CoIrBe2 [Fm-3m] was studied in r²SCAN, where its atomic volume equals 9.9 Å3/atom.